DFT results

Q: What does r2SCAN+rVV10 give for a bilayer of HfSSe (Se-Hf-S from the bottom) on GaSe with its upper layer shifted 5/12 of the cell's long diagonal from AbbA AbC stacking (sites lettered from the bottom, anions in capitals, strained to a common lattice, AbbA BcA is at 1/3) (remark: not checked against measurements)?
A: The interlayer sliding energy relative to the AbbA BcA registry is 9.17 meV per unit cell, the interlayer distance between facing atomic planes is 3.290 Å and the electrostatic potential jump from the vacuum below to the vacuum above is 8.8 mV.

Task: estimate the HSE06-D3(BJ) on r2SCAN+rVV10 geometries result for a bilayer of ZrSSe (S-Zr-Se from the bottom) on GaSe midway between AbbA BcA and AbbA CaB stacking (stacking notation starts at the bottom, capitals mark anions, common in-plane lattice imposed on the layers) (remark: not checked against measurements; sensitive to the layer spacing, which this method didn't relax).
Answer: interlayer sliding energy relative to the AbbA BcA registry 27.90 meV per unit cell

Task: estimate the r2SCAN+rVV10 result for a parallel bilayer of MgCl2 on GaS with its upper layer shifted 1/6 of the cell's long diagonal from AbbA AbC stacking (stacking letters from the bottom up, uppercase anions and lowercase cations, common strained lattice, AbbA BcA at a shift of 1/3) (remark: not checked against measurements).
Answer: interlayer sliding energy relative to the AbbA BcA registry 31.95 meV per unit cell, interlayer distance between facing atomic planes 3.513 Å and electrostatic potential jump from the vacuum below to the vacuum above 55.7 mV

Q: What does r2SCAN+rVV10 give for a bilayer of PtSSe (Se-Pt-S from the bottom) on GaS with its upper layer shifted 7/12 of the cell's long diagonal from AbbA AbC stacking (sites lettered from the bottom, anions in capitals, strained to a common lattice, AbbA BcA is at 1/3) (remark: not checked against measurements)?
A: The interlayer sliding energy relative to the AbbA BcA registry is 3.45 meV per unit cell, the interlayer distance between facing atomic planes is 3.256 Å and the electrostatic potential jump from the vacuum below to the vacuum above is -798.9 mV.